Simulation summary

compound & system & method & remark & result \\
\hline
Gd-doped wurtzite AlN with Gd on 33.3% of cation sites & (0001) film, equibiaxial strain +1%, one SQS realization, cell contents Al32Gd16N48 & r²SCAN+rVV10 & this method missed its lab check & ε_xx^∞ (x ⊥ c) 5.44; ε_∞ parallel to c 5.48 \\
Al-terminated C2/m CuAl(001) with one adsorbed N atom per cell & cut with its top layer 0.22 Å above the next (Al) layer, termination variant 1, 146 Å² surface cell, cell with β = 125° & r2SCAN meta-GGA & the bare face reconstructs in this cell & avg. Al-N bond length, deposit–substrate 1.94 Å \\